Calculated properties

According to r2SCAN+rVV10, Ni3ReO6 in R3 has a magnetic moment per atom of 0.10 Bohr magnetons per atom.
At the DFT (PBE) level, NaNd(CO3)2 in Pmc21 (remark: 4f moments left out) shows a magnetic moment per atom of 0.00 Bohr magnetons per atom.
At the DFT (r2SCAN) level, NaHfTaWO$_8$ in No. 82 shows a magnetic moment per atom of 0.00 Bohr magnetons per atom.
At the DFT (r2SCAN) level, MnThF$_6$ in No. 65 shows a magnetic moment per atom of 0.00 Bohr magnetons per atom.
According to DFT (r2SCAN), aluminium tantalate (AlTaO$_4$) in No. 14 has a magnetic moment per atom of 0.00 Bohr magnetons per atom.
According to r2SCAN+rVV10, CaCu$_2$As$_2$ in No. 139 has a magnetic moment per atom of 0.00 Bohr magnetons per atom.
At the DFT (PBE) level, Pu$_4$Ru$_3$Hg$_2$ in No. 164 shows a magnetic moment per atom of 2.11 Bohr magnetons per atom.
At the DFT (r2SCAN) level, CaPtIn in No. 62 shows a magnetic moment per atom of 0.00 Bohr magnetons per atom.
At the r2SCAN+U+rVV10 level, CaMnBr$_4$ in No. 43 shows a magnetic moment per atom of 0.00 Bohr magnetons per atom.
According to DFT (PBE), Ruddlesden-Popper Ba$_2$ZrO$_4$ in No. 139 has a magnetic moment per atom of 0.00 Bohr magnetons per atom.
According to DFT (PBE), CrB-type strontium monosilicide in No. 63 has a magnetic moment per atom of 0.00 Bohr magnetons per atom.
According to r2SCAN+rVV10, KCdInSb$_2$ in No. 119 has a magnetic moment per atom of 0.00 Bohr magnetons per atom.